* Ta5ZrC2 [P2_1/m], spin polarization neglected: r²SCAN D_calc 13.78 g/cc, cohesive energy 8.05 eV/atom, electronic DOS g(EF) 0.512 per eV per atom
* RuGa5O4 [P2_1/m]: r²SCAN D_calc 7.14 g/cc, signed distance to the hull of all other phases (positive above) 93 meV per atom, cohesive energy 4.62 eV/atom, electronic DOS g(EF) 0.07 per eV per atom
* HfMnBi2S6 [P2_1/c]: r2SCAN+rVV10 D_calc 6.12 g/cc, signed distance to the hull of all other phases (positive above) 23 meV per atom, cohesive energy 4.34 eV/atom
* GaMn4V3 [Im-3m]: r²SCAN D_calc 6.81 g/cc, signed distance to the hull of all other phases (positive above) -2 meV per atom, cohesive energy 3.99 eV/atom, electronic DOS g(EF) 0.36 per eV per atom
* Ag2TeO2 [P2_1/c]: r2SCAN+rVV10 D_calc 7.85 g/cc, signed distance to the hull of all other phases (positive above) 52 meV per atom, cohesive energy 3.53 eV/atom, electronic DOS g(EF) 0.13 per eV per atom
* SrW3 [Pm-3n]: r²SCAN D_calc 14.05 g/cc, signed distance to the hull of all other phases (positive above) 1714 meV per atom, cohesive energy 4.71 eV/atom, electronic DOS g(EF) 1.10 per eV per atom
* CuRhRaH6 [P1]: r²SCAN D_calc 5.84 g/cc, signed distance to the hull of all other phases (positive above) 32 meV per atom, cohesive energy 3.08 eV/atom
* Ga3AuO6 [P2/m]: r²SCAN D_calc 7.83 g/cc, signed distance to the hull of all other phases (positive above) 111 meV per atom, cohesive energy 4.39 eV/atom
* NiTi2B3 [Pmmm]: r²SCAN D_calc 5.47 g/cc, signed distance to the hull of all other phases (positive above) 26 meV per atom, cohesive energy 6.35 eV/atom, electronic DOS g(EF) 0.31 per eV per atom
* RuIn2O5 [C2/m]: r²SCAN D_calc 6.98 g/cc, signed distance to the hull of all other phases (positive above) 71 meV per atom, cohesive energy 4.70 eV/atom
* CuCo2Ge3 [P2_12_12_1]: r²SCAN D_calc 8.21 g/cc, signed distance to the hull of all other phases (positive above) 61 meV per atom, cohesive energy 4.17 eV/atom, electronic DOS g(EF) 0.24 per eV per atom
* Zn3CuMg [P3m1]: r²SCAN D_calc 6.44 g/cc, signed distance to the hull of all other phases (positive above) 29 meV per atom, cohesive energy 2.13 eV/atom, electronic DOS g(EF) 0.22 per eV per atom
* IrHgBa2O6 [Fm-3m]: r2SCAN+rVV10 D_calc 8.60 g/cc, signed distance to the hull of all other phases (positive above) 41 meV per atom, cohesive energy 4.74 eV/atom
* IrReTi2 [P4/mmm]: r²SCAN D_calc 13.23 g/cc, signed distance to the hull of all other phases (positive above) 23 meV per atom, cohesive energy 6.83 eV/atom, electronic DOS g(EF) 0.20 per eV per atom
* ScGeNbO6 [Pbca]: r²SCAN D_calc 5.43 g/cc, signed distance to the hull of all other phases (positive above) 25 meV per atom, cohesive energy 6.31 eV/atom
* Cu2ZnNiO5 [C2/m]: r2SCAN+U D_calc 6.13 g/cc, signed distance to the hull of all other phases (positive above) 88 meV per atom, electronic DOS g(EF) 0.22 per eV per atom
* V2PdMgO6 [Amm2]: r2SCAN+U D_calc 3.69 g/cc, signed distance to the hull of all other phases (positive above) 184 meV per atom
* ZrV2O6 [Pnma]: r2SCAN+U D_calc 5.17 g/cc, signed distance to the hull of all other phases (positive above) 10 meV per atom
* GaFe7Mn2Ba2O16 [P2]: r2SCAN+U D_calc 5.03 g/cc, signed distance to the hull of all other phases (positive above) 34 meV per atom
* SnMn2O6 [P4_2/mnm]: r2SCAN+U D_calc 5.88 g/cc
* Cu7Pd6 [P6_3/mmc]: r²SCAN D_calc 10.58 g/cc, signed distance to the hull of all other phases (positive above) 29 meV per atom, cohesive energy 4.08 eV/atom, electronic DOS g(EF) 0.33 per eV per atom
* ScMnNi4 [F-43m]: r²SCAN D_calc 7.30 g/cc, signed distance to the hull of all other phases (positive above) -12 meV per atom, cohesive energy 4.69 eV/atom, electronic DOS g(EF) 0.84 per eV per atom
* Al3NTe3 [P6_3/m]: r2SCAN+rVV10 D_calc 3.95 g/cc, signed distance to the hull of all other phases (positive above) 112 meV per atom, cohesive energy 4.11 eV/atom
* Ga3CrTe6 [P-1]: r2SCAN+rVV10 D_calc 5.58 g/cc, signed distance to the hull of all other phases (positive above) 62 meV per atom, cohesive energy 3.13 eV/atom